{"compound": "Na2MgMn3O8", "space_group": "R-3m, no. 166", "method": "PET-OMat-S (machine-learned potential)", "bulk modulus [GPa]": 111}
{"compound": "NbWS2Te2", "space_group": "P3m1, no. 156", "method": "PBE+D3(BJ)", "bulk modulus [GPa]": 51}
{"compound": "TaW2Nb", "space_group": "Pmmm, no. 47", "method": "PET-MAD-S 1.6 (machine-learned potential)", "bulk modulus [GPa]": 183}
{"compound": "PdMnSi", "space_group": "P-62m, no. 189", "method": "PET-OMat-S (machine-learned potential)", "bulk modulus [GPa]": 141}
{"compound": "In5AlP6", "space_group": "P3m1", "method": "GFN1-xTB (tight binding)", "bulk modulus [GPa]": 68}
{"compound": "HfTaC2", "space_group": "P4/mmm, no. 123", "method": "DFT (PBE)", "bulk modulus [GPa]": 283}
{"compound": "InGa5Al2As8", "space_group": "Cm, no. 8", "method": "PET-MAD-S 1.6 (machine-learned potential)", "bulk modulus [GPa]": 64}
{"compound": "HfTiSi4", "space_group": "Amm2, no. 38", "method": "PET-OMat-S (machine-learned potential)", "bulk modulus [GPa]": 128}
{"compound": "rutile HfO2", "experimental value": "HfO2 (PbCl2 type, Pnma): bulk modulus 340 GPa", "method": "DFT-LDA", "bulk modulus [GPa]": 240}
{"compound": "Ta2W3MoC6", "space_group": "Cm, no. 8", "method": "PET-OMat-S (machine-learned potential)", "bulk modulus [GPa]": 336}
{"compound": "Cs3RbF4", "space_group": "Cmmm, no. 65", "method": "DFT (PBE)", "bulk modulus [GPa]": 21}
{"compound": "hcp Mg", "space_group": "P63/mmc", "experimental value": "bulk modulus 34.6 GPa (hexagonal, single crystal, from elastic constants)", "method": "DFT-LDA", "bulk modulus [GPa]": 42}